Formula & Space group & Case & Functional & Result \\
\hline
B19 IrW & No. 51 & - & DFT-r2SCAN & ΔE$_f$ -0.29 eV atom⁻¹ \\
InGaAs2 & P3m1 & 3 + 3 superlattice & DFT-PBEsol & bulk modulus 60 GPa \\